We ran r²SCAN+rVV10 on Pd2CuSn intermetallic in Fm-3m and found that its heat of formation is -0.41 eV/atom. We ran r2SCAN meta-GGA on Tl2VI5Br in I4mm and found that its heat of formation is -0.82 eV/atom. When Pd6Ga intermetallic in R-3 is calculated with r²SCAN+D3(BJ) (remark: doubtful: it includes the strain energy of another functional's geometry), the heat of formation is -0.22 eV/atom. When Pt4Ag3Sn intermetallic in I4/mmm is calculated with DFT (PBEsol), the heat of formation is -0.15 eV/atom. We ran BEEF-vdW on Hf3ZrIn2C2 (hafnium zirconium indium carbide) in P-6m2 (remark: doubtful: it includes the strain energy of another functional's geometry) and found that its heat of formation is -0.72 eV/atom. We ran r2SCAN meta-GGA on SiBi3O7 in C2221 and found that its heat of formation is -1.57 eV/atom. When C8H7ClO2Ru in P-1 is calculated with optB88-vdW (remark: doubtful: it includes the strain energy of another functional's geometry), the heat of formation is -0.25 eV/atom. When ordered Ge2.5Si1.5C3 in Cm is calculated with r2SCAN meta-GGA, the heat of formation is 0.44 eV/atom. When Ba4PtAg intermetallic in C2/m is calculated with r2SCAN meta-GGA, the heat of formation is -0.43 eV/atom. We ran HSE06 hybrid DFT on Cu2Au3Sn intermetallic in Cmmm and found that its heat of formation is -0.05 eV/atom. We ran r2SCAN meta-GGA on HfTiP (hafnium titanium phosphide) in P-62m and found that its heat of formation is -1.18 eV/atom. When Mg3Sn2ZnO6 (magnesium tin zinc oxide) in P4mm is calculated with r²SCAN+D3(BJ), the heat of formation is -1.94 eV/atom. When CaLu2O4 in Fd-3m is calculated with TPSS (remark: doubtful: it includes the strain energy of another functional's geometry), the heat of formation is -3.48 eV/atom. We ran DFT (PBEsol) on LaPdIn2Si in I4mm and found that its heat of formation is -0.66 eV/atom. When Sn3Ge3Se5Te in P4mm is calculated with SCAN (remark: doubtful: it includes the strain energy of another functional's geometry), the heat of formation is -0.23 eV/atom. When Mg6O5Se in C2/m is calculated with r2SCAN meta-GGA, the heat of formation is -2.52 eV/atom. We ran HSE06 hybrid DFT on Ti2CoNiSi2 (titanium cobalt nickel silicide) in R3m and found that its heat of formation is -0.30 eV/atom. We ran HSE06 hybrid DFT on ZrMo3Se6Te2 in P3m1 (remark: doubtful: it includes the strain energy of another functional's geometry) and found that its heat of formation is -0.57 eV/atom. When TiMo2Ni intermetallic in R-3m is calculated with r²SCAN-L (remark: doubtful: it includes the strain energy of another functional's geometry), the heat of formation is 0.24 eV/atom. We ran r²SCAN+SOC on Nb2V2C3N in R-3m and found that its heat of formation is -0.72 eV/atom. When V4Re3 in I4/mmm is calculated with r2SCAN meta-GGA, the heat of formation is -0.35 eV/atom. When Hf2NbGa2 intermetallic in P4/mbm is calculated with DFT (PBEsol), the heat of formation is -0.46 eV/atom. We ran DFT (PBEsol) on Ta2Ru5 in R-3m and found that its heat of formation is 0.13 eV/atom. When RbPbP (rubidium lead phosphide) in P63mc is calculated with r2SCAN meta-GGA, the heat of formation is -0.39 eV/atom. We ran r²SCAN-L on SrAg2Te2 in I4/mmm and found that its heat of formation is -0.76 eV/atom. When Sr3Ca3SeTeS4 in C2 is calculated with BEEF-vdW, the heat of formation is -2.12 eV/atom. When RbAuC2 (rubidium gold carbide) in P4/mmm is calculated with rSCAN, the heat of formation is 0.13 eV/atom. We ran PET-OMat-S (machine-learned potential) on PbZn4Se2Te3 in I-4m2 and found that its heat of formation is -0.46 eV/atom. When C6H5BrN2 in P-1 is calculated with rVV10, the heat of formation is -0.10 eV/atom. When Ca3SO6 in R-3 is calculated with RPA@r²SCAN, the heat of formation is -2.42 eV/atom. We ran DFT (PBEsol) on LaAs2O4I in P4/mmm and found that its heat of formation is -1.71 eV/atom. We ran DFT (PBEsol) on Ba2BiNbO6 (barium bismuth niobium oxide) in C2/m and found that its heat of formation is -2.60 eV/atom.